DFT results

Crystal, Space group, Theory, Real part of the relative permittivity at 633 nm, ε″(633 nm)
PdAu5Bi4, I4, DFT (r2SCAN), -17, 23